InSnAs (space group F-43m) by RPA@r2SCAN => energy of formation 0.3 eV per atom
rhombohedral NaBiTe₂ (space group R3̄m, no. 166) by PET-MAD-S 1.6 (machine-learned potential) => volume 33 Å³ per atom
hexagonal LaCu (space group P6₃/mmc, no. 194), lattice fixed to that of LaIr by HSE06 => density of states within about 0.2 eV of the Fermi level 1.064 states/eV per atom
ZrNb2N3 (space group P-6m2) by HSE06 => density of states within about 0.4 eV of the Fermi level 0.227 states/eV per atom
rhombohedral Ga₄SSe₃Te₂ (space group R3m, no. 160) by r2SCAN => theoretical band gap 0.0 eV
NaLi2AuI4 (space group I-42m) by PBEsol (remark: without LO-TO splitting) => top optical phonon 289 cm⁻¹
hexagonal ZrSe (space group P6₃mc, no. 186) by r2SCAN => volume 24 Å³ per atom
orthorhombic Cu₂SnTe₃ (space group Imm2, no. 44), (001) biaxial strain, ε = +0.8% by PET-MAD-S 1.6 (machine-learned potential) => lowest optical phonon at the zone centre (negative if imaginary) 48.27 cm⁻¹